First-principles data

DFT (PBEsol) run on cubic calcium titanate finished: 50th-percentile optical transition energy = 5.962 eV
mTASK run on K6OS2 (P-3m1) finished: 50th-percentile optical transition energy = 10.60 eV
hybrid DFT (HSE06) run on gallium vanadate (GaVO4) (I-4) finished: 50th-percentile optical transition energy = 8.704 eV
DFT (r2SCAN) run on ordered KTa0.5Nb0.5O3 (R3m), 1/1 superlattice (remark: doubtful: two programs disagree under PBEsol) finished: 50th-percentile optical transition energy = 6.432 eV